Computed values

DD-RSH-CAM predicts that a Te vacancy in BaGaAlTe4 [No. 125] (remark: further charges may be stable) has a charge-state transition level (2+/1+) referenced to the VBM of 0.94 eV, a charge-state transition level (2+/1+) under the CBM of 1.06 eV, a charge-state transition level (1+/0) referenced to the VBM of 1.09 eV and a donor ionization energy (1+/0) of 0.91 eV.

r2SCAN with HSE06 band edges gives P incorporated on the N sublattice in BeCN2 [No. 119] (remark: further charges may be stable) a charge-state transition level (1+/0) referenced to the VBM of 1.37 eV, a donor ionization energy (1+/0) of 3.63 eV, a charge-state transition level (0/2-) referenced to the VBM of 3.40 eV and a charge-state transition level (0/2-) under the CBM of 1.61 eV.

r2SCAN with HSE06 band edges predicts that a H interstitial defect in orthorhombic MgB12C2 (remark: further charges may be stable) has a charge-state transition level (1+/1-) referenced to the VBM of 2.82 eV and a charge-state transition level (1+/1-) under the CBM of 0.12 eV.

HSE06 gives Cl incorporated on the S sublattice in In2S3 [No. 167] (remark: further charges may be stable) a charge-state transition level (1+/0) referenced to the VBM of 1.39 eV and a donor ionization energy (1+/0) of 0.00 eV.

HSE06 gives interstitial Ti in HfTiO4 [P-1] (remark: further charges may be stable) a charge-state transition level (4+/3+) referenced to the VBM of 3.00 eV, a charge-state transition level (4+/3+) under the CBM of 1.96 eV, a charge-state transition level (3+/2+) referenced to the VBM of 3.23 eV, a charge-state transition level (3+/2+) under the CBM of 1.72 eV, a charge-state transition level (2+/1+) referenced to the VBM of 3.80 eV and a charge-state transition level (2+/1+) under the CBM of 1.16 eV.

DD-RSH-CAM predicts that an O vacancy in baddeleyite-type TiO2 (site 4e at 0.44 0.18 0.65) (remark: further charges may be stable) has a charge-state transition level (2+/1+) referenced to the VBM of 3.43 eV and a charge-state transition level (2+/1+) under the CBM of 1.03 eV.

HSE06 predicts that a H vacancy in rock-salt RbH has a charge-state transition level (1+/0) referenced to the VBM of 2.56 eV and a donor ionization energy (1+/0) of 1.35 eV.

HSE06 gives interstitial H in CdZnS2 [P-4m2] a charge-state transition level (1+/1-) referenced to the VBM of 2.16 eV and a charge-state transition level (1+/1-) under the CBM of 0.38 eV.

DD-RSH-CAM gives a Se-on-Ga antisite in GaPSeS3 [No. 1] a charge-state transition level (3+/2+) referenced to the VBM of 0.22 eV, a charge-state transition level (3+/2+) under the CBM of 3.45 eV, a charge-state transition level (2+/1+) referenced to the VBM of 0.43 eV, a charge-state transition level (2+/1+) under the CBM of 3.24 eV, a charge-state transition level (1+/0) referenced to the VBM of 1.21 eV and a donor ionization energy (1+/0) of 2.46 eV.

r2SCAN with HSE06 band edges predicts that a native Cu interstitial in CaCuAs [No. 194] has a charge-state transition level (1+/1-) referenced to the VBM of 0.14 eV and a charge-state transition level (1+/1-) under the CBM of 0.38 eV.

HSE06 predicts that V on La's site in BaLa2O4 [Fd-3m] (remark: further charges may be stable) has a charge-state transition level (2+/1+) referenced to the VBM of 2.35 eV, a charge-state transition level (2+/1+) under the CBM of 2.48 eV, a charge-state transition level (1+/0) referenced to the VBM of 3.24 eV, a donor ionization energy (1+/0) of 1.60 eV, an acceptor ionization energy (0/1-) of 3.96 eV and a charge-state transition level (0/1-) under the CBM of 0.88 eV.

DD-RSH-CAM predicts that a S vacancy in ZnGa2S4 [No. 111] has a charge-state transition level (2+/0) referenced to the VBM of 1.65 eV, a charge-state transition level (2+/0) under the CBM of 2.10 eV, an acceptor ionization energy (0/1-) of 3.16 eV, a charge-state transition level (0/1-) under the CBM of 0.60 eV, a charge-state transition level (1-/2-) referenced to the VBM of 3.27 eV and a charge-state transition level (1-/2-) under the CBM of 0.48 eV.